Simulation summary

BeGeP2 in I-42d; the study of doping limits (r²SCAN, against HSE06's band edges); EC − EF at the n-type doping limit -0.20 eV; p-type dopability limit above the valence band edge -0.16 eV; lower of the n-type and p-type doping limits -0.20 eV
Al5BeZn5Mg4Li4NaTe20 in I-4; the study of doping limits (r²SCAN, against HSE06's band edges); EC − EF at the n-type doping limit 1.24 eV; p-type dopability limit above the valence band edge 1.09 eV; lower of the n-type and p-type doping limits 1.09 eV
CuSrBaSF3 in P4/nmm; the study of doping limits (r²SCAN, against HSE06's band edges); EC − EF at the n-type doping limit 2.08 eV
MgAg2GeTe4 in I-42m; the study of doping limits (r²SCAN+rVV10, against HSE06's band edges); EC − EF at the n-type doping limit 0.37 eV; p-type dopability limit above the valence band edge -0.04 eV
ordered KTa0.5Nb0.5O3 in R3; the study of doping limits (r²SCAN, against HSE06's band edges); EC − EF at the n-type doping limit 0.15 eV; p-type dopability limit above the valence band edge 1.28 eV
RbCs2TeF in Imma; the study of doping limits (r²SCAN, against HSE06's band edges); EC − EF at the n-type doping limit 0.15 eV
Ba3Sr6Mg6Cu6As4P8 in C2/m; the study of doping limits (r²SCAN, against HSE06's band edges); EC − EF at the n-type doping limit 0.03 eV; p-type dopability limit above the valence band edge -1.05 eV
zinc-blende InAs in F-43m; the study of doping limits (r²SCAN+rVV10, against HSE06's band edges); EC − EF at the n-type doping limit -1.23 eV; p-type dopability limit above the valence band edge -0.78 eV
Hf2GeSeS4 in R3m; the study of doping limits (r²SCAN+rVV10, against HSE06's band edges); EC − EF at the n-type doping limit -0.41 eV
Zn5MgO6 in P31m; the study of doping limits (r²SCAN, against HSE06's band edges); EC − EF at the n-type doping limit -1.51 eV; p-type dopability limit above the valence band edge 0.19 eV
CdCu2O4 in I41/amd; the study of doping limits (r²SCAN, against HSE06's band edges); EC − EF at the n-type doping limit -0.21 eV; p-type dopability limit above the valence band edge 0.55 eV
β-SnS; the study of doping limits (r²SCAN+rVV10, against HSE06's band edges); EC − EF at the n-type doping limit -0.01 eV; p-type dopability limit above the valence band edge -0.60 eV
LuLaSe3 in Pnma; the study of doping limits (r²SCAN+rVV10, against HSE06's band edges); EC − EF at the n-type doping limit -1.40 eV; p-type dopability limit above the valence band edge -0.10 eV
ordered In0.5Ga0.5As in Pmc21; the study of doping limits (r²SCAN+rVV10, against HSE06's band edges); EC − EF at the n-type doping limit -0.69 eV
HgCu2SiSe3S in Cm; the study of doping limits (r²SCAN, against HSE06's band edges); EC − EF at the n-type doping limit 0.27 eV; p-type dopability limit above the valence band edge 0.10 eV; lower of the n-type and p-type doping limits 0.10 eV
In2CdGeAs4 in I-42m; the study of doping limits (r²SCAN+rVV10, against HSE06's band edges); EC − EF at the n-type doping limit -0.29 eV; p-type dopability limit above the valence band edge 0.13 eV
ordered Cs2Ge0.5Si0.5As2 in I222; the study of doping limits (r²SCAN, against HSE06's band edges); EC − EF at the n-type doping limit -0.16 eV
ZrCs2O3 in Cmcm; the study of doping limits (r²SCAN, against HSE06's band edges); EC − EF at the n-type doping limit 0.81 eV
Cd2HgSe3 in Cc; the study of doping limits (r²SCAN+rVV10, against HSE06's band edges); EC − EF at the n-type doping limit -0.62 eV; p-type dopability limit above the valence band edge -0.06 eV
ZnK2SiSe4 in I-42m; the study of doping limits (r²SCAN, against HSE06's band edges); EC − EF at the n-type doping limit 1.72 eV
OsSeS in R3; the study of doping limits (r²SCAN, against HSE06's band edges); EC − EF at the n-type doping limit -1.55 eV; p-type dopability limit above the valence band edge -0.31 eV
ordered AlSb0.5As0.5 in I-42d; the study of doping limits (r²SCAN+rVV10, against HSE06's band edges); EC − EF at the n-type doping limit -0.28 eV; p-type dopability limit above the valence band edge -0.41 eV; lower of the n-type and p-type doping limits -0.41 eV
Sr2SnO4 in P42/ncm; the study of doping limits (r²SCAN, against HSE06's band edges); EC − EF at the n-type doping limit 0.17 eV; p-type dopability limit above the valence band edge 0.95 eV
Al17Zn6LiTe32 in P1; the study of doping limits (r²SCAN, against HSE06's band edges); EC − EF at the n-type doping limit 1.04 eV; p-type dopability limit above the valence band edge 0.71 eV; lower of the n-type and p-type doping limits 0.71 eV